DFT results

Task: estimate the ωB97X-D3(BJ) result for gaseous BBr3(thf)⁺ (doublet, cation of: tribromo(tetrahydrofuran)boron).
Answer: highest Hirshfeld atomic spin density on any Br atom 0.51 and Hirshfeld spin population on the tetrahydrofuran ligand 0.00

Q: What does ωB97X-D3(BJ) give for gaseous BBr3(PMe3)⁺ (doublet, cation of: tribromo(trimethylphosphine)boron)?
A: The highest Hirshfeld atomic spin density on any Br atom is 0.49 and the Hirshfeld-integrated spin density ρ_s on the PMe3 group is 0.00.

Task: estimate the ωB97X-D3(BJ) result for gaseous BBr3(py)⁺ (doublet, cation of: tribromo(pyridine)boron).
Answer: highest Hirshfeld atomic spin density on any Br atom 0.49 and Hirshfeld spin population on the pyridine ligand 0.00

Q: What does ωB97X-D3(BJ) give for gaseous AlBr3(NHMe2)⁺ (doublet, cation of: tribromo(dimethylamine)aluminium)?
A: The highest Hirshfeld atomic spin density on any Br atom is 0.49 and the Hirshfeld spin population on the dimethylamine ligand is 0.